Computed values

At the PBEsol level, the (100) facet of FeNi$_{4}$Al (space group C2/m) (3.8-Å-thick slab) shows an average nearest-neighbour interatomic distance of 2.405 angstrom, a vertical distance between the film's topmost and bottommost nuclei of 2.392 angstrom and a shortest interatomic contact of 2.392 angstrom.
At the r²SCAN level, the (11$\bar{2}$0) facet of CuGePS (space group R3m) (3.7-Å-thick slab) shows an average nearest-neighbour interatomic distance of 2.208 angstrom, a vertical distance between the film's topmost and bottommost nuclei of 2.386 angstrom and a shortest interatomic contact of 2.189 angstrom.
According to PBEsol, a (100) film of YRh2Ga2 (about 8 Å thick (on the ordered crystal's own axes), with Zn for the outermost Ga) has an average nearest-neighbour interatomic distance of 2.533 angstrom, a height difference Δz between the highest and lowest atoms of 7.097 angstrom and a shortest interatomic distance between a substituted site and the remainder of the film of 2.478 angstrom.
At the r²SCAN level, the (110) facet of RuCoGa$_{2}$ (space group Fm$\bar{3}$m) (10.3-Å-thick slab) shows an average nearest-neighbour interatomic distance of 2.497 angstrom, a vertical distance between the film's topmost and bottommost nuclei of 8.479 angstrom and a shortest interatomic contact of 2.444 angstrom.
At the PBEsol level, the (111) facet of Mn$_{8}$N (space group Fm$\bar{3}$m) (8.2-Å-thick slab) (remark: doubtful) shows an average nearest-neighbour interatomic distance of 2.003 angstrom, a vertical distance between the film's topmost and bottommost nuclei of 6.228 angstrom and a shortest interatomic contact of 1.857 angstrom.
At the r²SCAN level, the (11$\bar{2}$0) facet of RhCo$_{3}$Pt (space group R3m) (6.5-Å-thick slab) shows an average nearest-neighbour interatomic distance of 2.415 angstrom, a vertical distance between the film's topmost and bottommost nuclei of 5.400 angstrom and a shortest interatomic contact of 2.278 angstrom.
According to r²SCAN, the (100) facet of TaMo$_{3}$ (space group C2/m) (4.7-Å-thick slab) has an average nearest-neighbour interatomic distance of 2.550 angstrom, a vertical distance between the film's topmost and bottommost nuclei of 3.177 angstrom and a shortest interatomic contact of 2.470 angstrom.
According to r²SCAN, the (110) facet of V$_{4}$MoMn$_{5}$ (space group P4/mmm) (4.0-Å-thick slab) has an average nearest-neighbour interatomic distance of 2.305 angstrom, a vertical distance between the film's topmost and bottommost nuclei of 2.130 angstrom and a shortest interatomic contact of 2.284 angstrom.
According to r²SCAN, the (11$\bar{2}$0) facet of CdHgSeTe (space group R3m) (8.9-Å-thick slab) has an average nearest-neighbour interatomic distance of 2.652 angstrom, a vertical distance between the film's topmost and bottommost nuclei of 7.493 angstrom and a shortest interatomic contact of 2.595 angstrom.
According to HSE06+D3, a sheet of InGa$_{5}$Te$_{3}$Se$_{3}$ (space group Cm) (number of layers: 2) has an average nearest-neighbour interatomic distance of 2.519 angstrom, a height difference Δz between the highest and lowest atoms of 13.06 angstrom and a mean spacing of neighbouring layers of 7.547 angstrom.
According to r²SCAN, the (110) facet of La$_{5}$Zn$_{4}$Al (space group P4/mmm) (10.4-Å-thick slab) has an average nearest-neighbour interatomic distance of 3.154 angstrom, a vertical distance between the film's topmost and bottommost nuclei of 8.136 angstrom and a shortest interatomic contact of 3.047 angstrom.
According to PBEsol, the (11$\bar{2}$0) facet of copper chromium disulfide (CuCrS$_{2}$) (space group R3m) (3.5-Å-thick slab) has an average nearest-neighbour interatomic distance of 2.221 angstrom, a vertical distance between the film's topmost and bottommost nuclei of 2.145 angstrom and a shortest interatomic contact of 2.208 angstrom.
According to r²SCAN, the (001) facet of SrAuSn$_{2}$ (space group Cmcm) (9.3-Å-thick slab) has an average nearest-neighbour interatomic distance of 2.910 angstrom, a vertical distance between the film's topmost and bottommost nuclei of 7.538 angstrom and a shortest interatomic contact of 2.672 angstrom.
According to r2SCAN+D3(BJ), a sheet of gallium monosulfide (GaS) (space group C2/m) (number of layers: 2) has an average nearest-neighbour interatomic distance of 2.331 angstrom, a height difference Δz between the highest and lowest atoms of 11.82 angstrom and a mean spacing of neighbouring layers of 6.779 angstrom.
According to HSE06, the (010) surface of TlTaSe3 (space group Pnma) (3.6 Å film) has an average nearest-neighbour interatomic distance of 2.508 angstrom, a vertical distance between the film's topmost and bottommost nuclei of 2.920 angstrom and a shortest interatomic contact of 2.339 angstrom.
At the PBEsol level, a (100) film of YPd$_{2}$Si$_{2}$ (thickness of about 8 Å, with substitution of the outermost Pd by Au) shows an average nearest-neighbour interatomic distance of 2.506 angstrom, a height difference Δz between the highest and lowest atoms of 6.481 angstrom and a shortest interatomic distance between a substituted site and the remainder of the film of 2.421 angstrom.
According to r²SCAN, the (100) surface of ZrGa2Al (space group I-4m2) (7.7 Å film) has an average nearest-neighbour interatomic distance of 2.678 angstrom, a vertical distance between the film's topmost and bottommost nuclei of 6.094 angstrom and a shortest interatomic contact of 2.527 angstrom.
According to r²SCAN, the (11$\bar{2}$0) facet of CdHgZnTe$_{3}$ (space group P3m1) (9.0-Å-thick slab) has an average nearest-neighbour interatomic distance of 2.701 angstrom, a vertical distance between the film's topmost and bottommost nuclei of 7.612 angstrom and a shortest interatomic contact of 2.594 angstrom.
According to HSE06+D3, a sheet of TeSe$_{2}$ (space group R$\bar{3}$m) (number of layers: 3) has an average nearest-neighbour interatomic distance of 2.790 angstrom, a height difference Δz between the highest and lowest atoms of 15.82 angstrom and a mean spacing of neighbouring layers of 6.273 angstrom.
According to r²SCAN, the (10-10) surface of CoMoAs2 (space group P63/mmc) (11.8 Å film) has an average nearest-neighbour interatomic distance of 2.374 angstrom, a vertical distance between the film's topmost and bottommost nuclei of 11.01 angstrom and a shortest interatomic contact of 2.275 angstrom.
According to r²SCAN, the (010) facet of Sc$_{5}$BiTe$_{4}$ (space group Immm) (11.7-Å-thick slab) has an average nearest-neighbour interatomic distance of 2.902 angstrom, a vertical distance between the film's topmost and bottommost nuclei of 9.688 angstrom and a shortest interatomic contact of 2.848 angstrom.
At the r²SCAN level, the (10$\bar{1}$0) facet of YRhZn (space group P$\bar{6}$2m) (12.2-Å-thick slab) shows an average nearest-neighbour interatomic distance of 2.681 angstrom, a vertical distance between the film's topmost and bottommost nuclei of 10.86 angstrom and a shortest interatomic contact of 2.539 angstrom.
At the PBEsol level, a (001) film of MgZr (about 10 Å thick ({100} on the underlying cubic axes), with Cd for the outermost Mg) shows an average nearest-neighbour interatomic distance of 3.054 angstrom, a height difference Δz between the highest and lowest atoms of 6.691 angstrom and a shortest interatomic distance between a substituted site and the remainder of the film of 3.080 angstrom.
At the PBEsol level, a (100) film of Ti$_{2}$RuSi$_{2}$ (about 9 Å thick, orientation given in the ordered crystal's axes, with vanadium in place of the outermost titanium) shows an average nearest-neighbour interatomic distance of 2.444 angstrom, a height difference Δz between the highest and lowest atoms of 8.120 angstrom and a shortest interatomic distance between a substituted site and the remainder of the film of 2.476 angstrom.